Simulation summary

Formula & Case & Method & Remark & Result \\
\hline
hexagonal gallium mononitride & point defect $\mathrm{K_{Ga}}$, overall spin moment 1 μB when the defect charge is +1, 2 μB when it is 0 & DD-r²SCAN & the spin is unsure; may be a broken-symmetry spin state; such values missed their lab check & Franck–Condon energy E$_{FC}$ in final charge state +1, from the ground-state geometry of initial charge state 0 0.65 eV; electron–phonon coupling strength (Huang–Rhys factor) in charge state +1, from the geometry of charge state 0 18; effective mode energy in charge state +1, one-dimensional +1/0 configuration coordinate 32 meV; Franck–Condon energy E$_{FC}$ in final charge state 0, from the ground-state geometry of initial charge state +1 0.67 eV; electron–phonon coupling strength (Huang–Rhys factor) in charge state 0, from the geometry of charge state +1 17; effective mode energy in charge state 0, one-dimensional +1/0 configuration coordinate 34 meV \\
dissociative electron attachment to gas-phase SnCl$_3$(NCO) yielding Cl⁻ and SnCl$_2$(NCO) & - & r²SCAN-D4//ωB97X-D3(BJ) & not checked against measurements & thermodynamic energy threshold E$_{thr}$ at 0 K -0.09 eV \\
gas-phase negative ion formation via e⁻ + ReOBr → ReBr⁻ + O & - & CCSD(T)//ωB97X-D3(BJ) & not checked against measurements; some of this molecule's thresholds have a large triples correction; includes a large, rough spin-orbit shift & thermodynamic energy threshold E$_{thr}$ at 0 K 4.73 eV \\
gaseous SbHBr & name: bromohydridoantimony & ωB97M-V without VV10//ωB97X-D3(BJ) & - & permanent electric dipole moment 2.03 D \\